First-principles data

RuO(EtCp) adsorbed on Ru(10-15) | rev-vdW-DF2 | shortest bond from adsorbate Ru to surface Ru: 2.50 Å | shortest H-Ru distance (adsorbate H, surface Ru): 1.90 Å | shortest C-Ru distance (adsorbate C, surface Ru): 2.16 Å | shortest O-Ru distance (adsorbate O, surface Ru): 2.05 Å | longest intra-adsorbate C-C bond length: 1.52 Å | r_max(C–H), adsorbate-internal bonds: 1.17 Å